crystal; space group; system; method; remark; result
ordered In₀.₇₅Ga₀.₂₅Se₀.₅S₀.₅; P3m1, No. 156; neutral point defect V(In) (site 2 of 3), (0001) biaxial strain ε = +1.5%, 32-atom cell, relative to the pure elements; PBE+D3; doubtful: it includes the strain energy of another functional's geometry; formation energy 2.60 eV
PtNiAl₂; I4/mmm, No. 139; (100) slab, t_film = 10.4 Å; r2SCAN meta-GGA; -; "mean distance to the nearest neighbour 2.489 Å; distance between the film's outermost nuclei 8.482 Å; shortest distance between two atoms 2.400 Å"
ordered SnS₁.₅Te₀.₅; R-3m, No. 166; neutral point defect V(S), vs. pure elements, 24 atoms/cell; DFT (PBEsol); -; formation energy 1.22 eV
CaPbTi₂O₆; P4mm, No. 99; point defect In(Pb), 1 out of 4; DFT (PBE); -; substitution energy 1.06 eV
CuInTe₂; P-4m2, No. 115; two-dimensional structure, 5 ML; optB88-vdW+U; -; electron affinity 4.54 eV
LuOF; R-3m, No. 166; (0001) slab, t_film = 12.4 Å; DFT (PBEsol); -; surface energy 1.15 J/m2
Sb2SeTe2; R3m; sheet, 3 layers; PBE+D3; doubtful; electron affinity 4.05 eV
scheelite-type PbMoO₄; -; (001) slab, t_film = 6.2 Å; HSE06@PBE; -; calculated band gap 4.58 eV